1. MgY2S3 in P-3m1, trigonal: PBEsol bulk modulus K 90 GPa
2. CrRu3 in P63/mmc: HSE06 bulk modulus K 343 GPa
3. Hf3Se in Cmcm, orthorhombic: PET-OMat-S (machine-learned potential) bulk modulus K 119 GPa
4. Mo2SSe2Te in Cm: rVV10 bulk modulus K 46 GPa
5. Mg2CdZn2Se5 in R3m: SevenNet-0 (machine-learned potential) bulk modulus K 48 GPa
6. PtNi8 in I4/mmm: MEAM (force field) bulk modulus K 195 GPa
7. Ba2In2Bi2P in C2/m: PET-OMAD-S (machine-learned potential) bulk modulus K 32 GPa
8. Pt3S4Te2 in C2/m: PBEsol bulk modulus K 51 GPa
9. Nb2Mn2FeAl in Cmcm, orthorhombic: PET-OMat-S (machine-learned potential) bulk modulus K 171 GPa
10. RbGeH3 in P21/m, monoclinic: PET-OMat-S+D3(BJ) (machine-learned potential) bulk modulus K 14 GPa
11. ZrMn6AlSn5 in P-6m2: SevenNet-0 (machine-learned potential) bulk modulus K 92 GPa
12. Sc5Cu4Al in P4/mmm, tetragonal: PBEsol bulk modulus K 94 GPa
13. Y2ScIn2 in P4/mbm, tetragonal: MACE-MPA-0 (machine-learned potential) bulk modulus K 54 GPa
14. Sc3NiAl3Si2 in P-62m, hexagonal: PET-OMat-S (machine-learned potential) bulk modulus K 102 GPa
15. AgGa4Al3 in C2/m, monoclinic: SevenNet-0 (machine-learned potential) (remark: doubtful: it relaxed to a cell whose proportions differ from the given one's by over 8%) bulk modulus K 56 GPa
16. CuIn2Sb2 in P21/c, monoclinic: PET-OMAD-S (machine-learned potential) bulk modulus K 54 GPa
17. Sr2SO5 in C2, monoclinic: PBEsol bulk modulus K 60 GPa
18. MgHfNi2Bi2 in I-42d: r2SCAN bulk modulus K 99 GPa
19. Cs2AuAs in Cmcm, orthorhombic: PET-OMat-S+D3(BJ) (machine-learned potential) bulk modulus K 15 GPa
20. Fe2NiAs in I-4: PBEsol bulk modulus K 180 GPa
21. BaSr2CaO4 in P4/mmm: LDA bulk modulus K 101 GPa
22. Rh2NiInC in P4/mmm, tetragonal: PET-OMat-S (machine-learned potential) bulk modulus K 199 GPa
23. CoB in Pnma, orthorhombic: PET-OMat-S (machine-learned potential) bulk modulus K 294 GPa
24. Ti2TaWCo8Ni4 in Fmm2, orthorhombic: PET-OMat-S (machine-learned potential) bulk modulus K 212 GPa